First-principles data

With DD-PBE0 on HSE06 geometries, we obtain for the carbon-fluorine pair (C<sub>O</sub>–F<sub>O</sub>) in bixbyite In<sub>2</sub>O<sub>3</sub> (Ia-3) (charge 0, spin 1/2, about C1 symmetry, nucleus: In with 1 C at 2.11 Å and 4 O at 2.14 to 2.28 Å, 2.11 Å from the atom with the most spin) (remark: this charge is never the stable one; the isotropic part lacks core polarization) a Fermi contact hyperfine parameter a of ¹¹⁵In of -245 MHz and a ¹¹⁵In anisotropic HF coupling A<sub>aniso</sub> (A∥ = A<sub>iso</sub> + 2A_aniso) of 9.96 MHz.
With r2SCAN on HSE06 geometries, we obtain for the nitrogen-vacancy pair (N<sub>P</sub>–V<sub>P</sub>) in zinc-blende InP (charge 0, spin 1/2, about C1 symmetry, nucleus: In with 1 N at 2.25 Å and 2 P at 2.64 Å, with the most spin) (remark: this charge is never the stable one; the isotropic part lacks core polarization; in a test radical the isotropic part was over 25% off the all-electron value) a Fermi contact hyperfine parameter a of ¹¹⁵In of 3423 MHz and a ¹¹⁵In anisotropic HF coupling A<sub>aniso</sub> (A∥ = A<sub>iso</sub> + 2A_aniso) of 84.1 MHz.
Calculations on the indium-vacancy pair (In<sub>Ga</sub>–V<sub>N</sub>) in wurtzite GaN (P6<sub>3</sub>mc) (charge 0, spin 1/2, about Cs symmetry, nucleus: In with 3 N at 2.15 to 2.20 Å, part of the defect, 2.86 Å from the atom with the most spin) with r2SCAN on HSE06 geometries (remark: the isotropic part lacks core polarization) yield a Fermi contact hyperfine parameter a of ¹¹⁵In of 113 MHz and a ¹¹⁵In anisotropic HF coupling A<sub>aniso</sub> (A∥ = A<sub>iso</sub> + 2A_aniso) of 39.8 MHz.
Calculations on the nitrogen-vacancy pair (N<sub>O</sub>–V<sub>In</sub>) in InGaZnO<sub>4</sub> (P2/m) (Ga and Zn ordered in rows, charge +1, spin 1/2, on the In site with 6 O at a mean 2.19 Å and the O site with 1 Ga and 3 In at a mean 2.15 Å, about C1 symmetry, nucleus: In with 6 O at 2.08 to 2.44 Å, 3.32 Å from the atom with the most spin) with DD-PBE0 on HSE06 geometries (remark: the isotropic part lacks core polarization) yield a Fermi contact hyperfine parameter a of ¹¹⁵In of 87.2 MHz and a ¹¹⁵In anisotropic HF coupling A<sub>aniso</sub> (A∥ = A<sub>iso</sub> + 2A_aniso) of 5.79 MHz.
Calculations on the iron-indium pair (Fe<sub>Ga</sub>–In<sub>Ga</sub>) in beta-Ga<sub>2</sub>O<sub>3</sub> (charge +1, spin 2, on the Ga site with 6 O at a mean 2.00 Å and the Ga site with 6 O at a mean 2.00 Å, about C1 symmetry, nucleus: In with 6 O at 2.06 to 2.21 Å, part of the defect, 3.12 Å from the atom with the most spin) with DD-PBE0 on HSE06 geometries (remark: the ground state is unsure; the isotropic part lacks core polarization) yield a Fermi contact hyperfine parameter a of ¹¹⁵In of 18.4 MHz and a ¹¹⁵In anisotropic HF coupling A<sub>aniso</sub> (A∥ = A<sub>iso</sub> + 2A_aniso) of 1.13 MHz.